{"compound": "AgTi3S6", "space_group": "R-3", "method": "r²SCAN", "mean Bader charge on silver atoms [e]": 0.58, "mean Bader charge on titanium atoms [e]": 1.81, "mean Bader charge on sulfur atoms [e]": -1.00}
{"compound": "NaLi2InCl6", "space_group": "No. 146", "method": "r²SCAN", "mean Bader charge on sodium atoms [e]": 0.89, "mean Bader charge on lithium atoms [e]": 0.92, "mean Bader charge on indium atoms [e]": 1.76, "mean Bader charge on chlorine atoms [e]": -0.75}
{"compound": "Rh5Si3", "space_group": "No. 55", "method": "r²SCAN", "mean Bader charge on rhodium atoms [e]": -0.65, "mean Bader charge on silicon atoms [e]": 1.08}
{"compound": "YNi2Si2", "space_group": "No. 129", "method": "r²SCAN", "mean Bader charge on yttrium atoms [e]": 1.74, "mean Bader charge on nickel atoms [e]": -0.83, "mean Bader charge on silicon atoms [e]": -0.04}
{"compound": "ZnCr2SnO6", "space_group": "R3", "method": "r2SCAN+U", "mean Bader charge on zinc atoms [e]": 1.38, "mean Bader charge on chromium atoms [e]": 1.88, "mean Bader charge on tin atoms [e]": 2.52, "mean Bader charge on oxygen atoms [e]": -1.28}
{"compound": "La2PdTe", "space_group": "Cmcm", "method": "r2SCAN+rVV10", "mean Bader charge on lanthanum atoms [e]": 1.43, "mean Bader charge on palladium atoms [e]": -1.47, "mean Bader charge on tellurium atoms [e]": -1.39}
{"compound": "GdAsS", "space_group": "No. 62", "method": "r²SCAN", "mean Bader charge on gadolinium atoms [e]": 1.84, "mean Bader charge on arsenic atoms [e]": -0.53, "mean Bader charge on sulfur atoms [e]": -1.30}
{"compound": "Mn3Pt4Al", "space_group": "I4/mmm", "method": "r²SCAN", "mean Bader charge on manganese atoms [e]": 0.97, "mean Bader charge on platinum atoms [e]": -1.25, "mean Bader charge on aluminum atoms [e]": 2.08}